Crystal & Space group & Case & Method & Result & measured \\
\hline
In2Al4P3As3 & P3m1 & +2% biaxial strain in the (0001) plane & DFT (r2SCAN) & volume 24 Å^3/atom & - \\
Al$_{4}$TaTi & No. 38 & - & DFT-PBEsol & formation enthalpy -0.3 eV atom⁻¹ & - \\
CdCuAgSiS$_{4}$ & No. 82 & - & PET-MAD-S 1.6+D3(BJ) (machine-learned potential) & G$_{H}$ 20.32 GPa; Young's modulus (Voigt–Reuss–Hill average) 55.64 GPa; second-order elastic constant C$_{11}$ 91.35 GPa; second-order elastic constant C$_{12}$ 66.54 GPa; second-order elastic constant C$_{13}$ 61.56 GPa; second-order elastic constant C$_{33}$ 80.00 GPa & - \\
MoTi$_{5}$ & No. 2 & - & hybrid DFT (HSE06) & lowest ω$_{opt}$(Γ) (< 0 if imaginary) 111.4 cm^-1 & - \\
CsCl-type CsI & No. 221 & under an applied pressure of 1 GPa & DFT-PBEsol & G$_{H}$ 10.39 GPa; Young's modulus (Voigt–Reuss–Hill average) 26.12 GPa; second-order elastic constant C$_{11}$ 30.66 GPa; second-order elastic constant C$_{12}$ 11.52 GPa; second-order elastic constant C$_{44}$ 10.98 GPa & CsI (CsCl structure, Pm-3m) at ambient pressure: C11 = 24.5 GPa (single crystal, 298 K, adiabatic, ultrasonic); CsI (CsCl type, Pm-3m) at ambient pressure: shear modulus = 7.37 GPa (286 K, Hill average of single-crystal elastic constants, ultrasonic pulse), C44 = 6.29 GPa (single crystal, 298 K); CsI (Pm-3m) at ambient pressure: C12 = 6.7 GPa (single crystal, 298 K, adiabatic); CsI (cubic, Pm-3m) at ambient pressure: Young's modulus = 18 GPa (polycrystal, 293 K) \\
Al$_{6}$PAs$_{5}$ & No. 115 & - & DFT-PBEsol & lowest ω$_{opt}$(Γ) (< 0 if imaginary) 63.75 cm^-1; mean high-frequency relative permittivity 9.296; average lattice thermal conductivity at 300 K 42.71 W/m-K; phonon thermal conductivity κ$_{ph}$ in the plane normal to c at 300 K 48.15 W/m-K; lattice thermal conductivity (κ$_{xx}$ + κ$_{yy}$ + κ$_{zz}$)/3 at 300 K with one isotope per element 42.71 W/m-K; long-wavelength index of refraction (isotropic average) 3.049 & - \\
PbB$_{2}$GeO$_{6}$ & No. 148 & at the lattice parameters of CaB$_{2}$GeO$_{6}$ & hybrid DFT (HSE06) & average nearest-neighbor distance 1.515 Å; average nearest-neighbor distance at the 6-coordinate Pb site 2.462 Å & - \\
Heusler InNi$_{2}$Mg & - & - & DFT-PBEsol & volume 14 Å^3/atom & - \\
Rb2KAu3Bi2 & R-3m & at 2 GPa & DD-r2SCANH+SOC & calculated smallest valence-to-conduction band gap at the same k-point 1.367 eV & - \\
SrAs2Se4 & P1 & - & PET-OMAD-S (machine-learned potential) & formation enthalpy -0.6 eV atom⁻¹ & - \\
Ti3Sn & Pm-3m & -0.8% biaxial strain in the (001) plane & WC & calculated band gap E$_{g}$ 0.0 eV & - \\
NbMoN & P4/nmm & - & DFT-PBEsol & second-order elastic constant C$_{33}$ 552.4 GPa; second-order elastic constant C$_{44}$ 136.1 GPa; polarization-averaged intraband plasma energy 5.673 eV; free-carrier plasma energy in the ab plane 6.697 eV; bulk resistivity × MFP, directional mean 11.80 10⁻¹⁶ Ω m²; ρλ figure of merit for basal-plane transport 8.600 10⁻¹⁶ Ω m² & - \\